Calculated properties

Formula	Symmetry	System	Functional	Remark	Result
tetragonal TaRh2Al	P4/mmm	-	RPA@r²SCAN	-	formation energy -0.81 eV per atom
Ga2InNAs2	Imm2	-	PET-OMAD-S (machine-learned potential)	-	cell volume per atom 19.8 Å3/atom
triclinic Pt5Ge	P-1	-	DFT-r2SCAN	-	a-axis lattice constant 4.093 Å; length of lattice vector b 4.885 Å; lattice constant c 5.584 Å; D_calc 18.89 g/cm^3; mean nearest-neighbour distance 2.563 Å; average distance d_avg from Ge to the 12 nearest atoms 2.778 Å
monoclinic KLiMg3O4	Cm	-	DFT-HSE06	-	minimum optical phonon frequency ω_min at the Γ point (imaginary modes negative) 109.7 cm^-1
MgBiSbF8	Cm	-	vdW-DF2	-	cell volume per atom 14.9 Å3/atom
rhombohedral Na2InAsI6	R3	-	DFT-PBEsol	-	elastic stiffness constant C13 13.75 GPa; elastic stiffness constant C33 23.00 GPa; elastic stiffness constant C44 9.99 GPa; Poisson's ratio (Voigt–Reuss–Hill average) 0.338; aggregate compressional wave velocity VP 2.346 km/s; shear sound speed (polycrystalline) 1.159 km/s
trigonal CaLa2Te3	P-3m1	sheared by +1.8% between the [0001] and [1-100] axes	DFT-r2SCAN	without LO-TO splitting	ω_max(Γ) 173 cm^-1
trigonal TiV2WN4	P3m1	-	DFT-HSE06	-	formation energy -1.13 eV per atom
hexagonal Sc2HfZn6	P6/mmm	-	DFT-HSE06	-	density of states within about 0.2 eV of the Fermi energy 0.566 states/eV per atom
rhombohedral In3GaSbAs3	R3m	-	MACE-MPA-0 (machine-learned potential)	without LO-TO splitting	ω_max(Γ) 227 cm^-1
PtNi2Co3	P4/mmm	on the lattice of PtNi2Al3	r²SCAN+rVV10	-	net spin moment 1.32 μB/atom
Ba2BN2Br	R-3m	-	DFT-r2SCAN	-	D_calc 4.271 g/cm^3; mean nearest-neighbour distance 2.143 Å; a-axis lattice constant 4.390 Å; lattice constant c 27.49 Å; Br-site bond length averaged over the 6 nearest neighbours 3.475 Å
hexagonal Ba2Zn3Si	P-6m2	-	DFT-PBEsol	-	minimum optical phonon frequency ω_min at the Γ point (imaginary modes negative) 57.80 cm^-1; phonon contribution to the basal-plane electrical resistivity at 300 K 33.37 micro-ohm cm; phonon-induced electrical resistivity in the c direction at 300 K 94.70 micro-ohm cm; electron-phonon interaction constant lambda 0.464; electronic mean free path at T = 300 K 5.133 nm
orthorhombic Ta4Pt	Fmmm	-	EAM (force field)	doubtful: it relaxed to a cell whose proportions differ from the given one's by over 8%	cell volume per atom 17.7 Å3/atom
Pt2RhCu3	P4/mmm	-	DFT-r2SCAN	-	bulk resistivity × MFP, directional mean 7.035 10⁻¹⁶ Ω m²; ρλ perpendicular to the c-axis 5.967 10⁻¹⁶ Ω m²; ρλ figure of merit for c-axis transport 10.96 10⁻¹⁶ Ω m²
tetragonal YPd6Ga	P4/mmm	-	DFT-HSE06	doubtful: it includes the strain energy of another functional's geometry	formation energy -0.84 eV per atom
CaLaRuCu	Amm2	-	DFT-HSE06	-	minimum optical phonon frequency ω_min at the Γ point (imaginary modes negative) 59.92 cm^-1
TiVS2Te2	P-6m2	-	r²SCAN+rVV10+SOC	-	density of states within about 0.2 eV of the Fermi energy 0.577 states/eV per atom; maximum local spin moment 1.247 μ_B; max. abs. orbital moment on a single atom 0.011 μ_B
Pb5S3Se2	R-3m	-1.5% uniaxial strain along [0001]	SevenNet-l3i5 (machine-learned potential)	-	E(ε) − E(0) 0.797 meV/atom; axial stress under uniaxial loading (tensile positive) -0.593 GPa
monoclinic VH4O2BrCl	Cm	-	DFT-HSE06	not the ground state	net spin moment 0.33 μB/atom
VRuPdAu	Pmmm	-	DFT-PBEsol	-	cell volume per atom 14.3 Å3/atom
LiSr2AsO	P4/mmm	-	DFT-HSE06	-	a-axis lattice constant 5.021 Å; lattice constant c 4.190 Å; D_calc 4.294 g/cm^3; mean nearest-neighbour distance 2.496 Å
rhombohedral CaReF6	R-3	-	PET-OMat-S (machine-learned potential)	-	cell volume per atom 19.0 Å3/atom
tetragonal Li3InAl2Se6	I-4	-	DFT-r2SCAN	-	cell volume per atom 24.2 Å3/atom